First-principles data

Calculations on the gas-phase reaction TaI4 → TaI3 + I with PBE0-D3(BJ) (remark: not checked against measurements) yield a ΔH_rxn at 298 K of 301.3 kJ mol⁻¹ and an entropy of reaction at 298 K and 1 bar of 149 J/(mol K).

Calculations on the formation of Hf(SiCl2I)I3 from HfI4 and SiCl2 via gas-phase insertion with PBE0-D3(BJ)//ωB97X-D3(BJ) (remark: the same calculation in ωB97M-V missed its lab check on transition metals' reaction enthalpies; the bond is only partly broken in the product) yield a heat of reaction ΔH at 298 K of -76.4 kJ mol⁻¹.

With PW6B95-D3(BJ)//ωB97X-D3(BJ), we obtain for the gas-phase ligand exchange CuI + Zn(C2H5)2 → Cu(C2H5) + Zn(C2H5)I (remark: not checked against measurements) a heat of reaction ΔH at 298 K of 1.9 kJ mol⁻¹.

With RPBE//PBE0-D3(BJ), we obtain for the gas-phase reaction Al(N(CH3)2)2(EtCp) → Al(cyclo[C(CH2CH2)CHCHCHCH])(N(CH3)2) + HN(CH3)2 (remark: not checked against measurements) a ΔH_rxn at 298 K of 81.5 kJ mol⁻¹.

With ωB97M(2)//PBE0-D3(BJ), we obtain for the gas-phase reaction CH3CH(OH)CH2NCH2 → CH3CH(CH2)OH + CH2N (remark: not checked against measurements) a ΔH_rxn at 298 K of 323.7 kJ mol⁻¹.

With CCSD(T)//PBE0-D3(BJ), we obtain for the gas-phase reaction Ir(EtCp)(cod) + NH3 → Ir(NH2)(cod) + EtCpH (cod: 1,5-cyclooctadiene) (remark: not checked against measurements; a species has a lower, rearranged form) a heat of reaction at 298 K (ΔH, negative if exothermic) of 233.4 kJ mol⁻¹.

With ωB97M-V//PBE0-D3(BJ), we obtain for the gas-phase reaction MoF5 + NH3 → MoF4(NH2) + HF (remark: not checked against measurements) a heat of reaction at 298 K (ΔH, negative if exothermic) of -20.2 kJ mol⁻¹, a reaction free energy at 298 K and 1 bar of -15 kJ mol⁻¹, a reaction free energy at 500 K and 1 bar of -12 kJ mol⁻¹ and a reaction free energy at 700 K and 1 bar of -12 kJ mol⁻¹.

With ωB97M-V//ωB97X-D3(BJ), we obtain for the gas-phase reaction Ru(acac)2(CO) + SiH3OH → RuH(OSiH3)(acac)2(CO) (second reactant: a molecular model of a lone silanol, in its smallest model; surface modeled: silica; acac: acetylacetonate) (remark: not checked against measurements; the product's new H bridges the metal and a ligand's carbon; a species has a lower, rearranged form) a heat of reaction ΔH at 298 K of 93.2 kJ mol⁻¹, a reaction Gibbs free energy (T = 100 °C, p = 1 bar) of 159.4 kJ mol⁻¹, a reaction Gibbs free energy (T = 200 °C, p = 1 bar) of 177.8 kJ mol⁻¹, a reaction Gibbs free energy (T = 300 °C, p = 1 bar) of 196.1 kJ mol⁻¹ and a reaction Gibbs free energy (T = 400 °C, p = 1 bar) of 214.4 kJ mol⁻¹.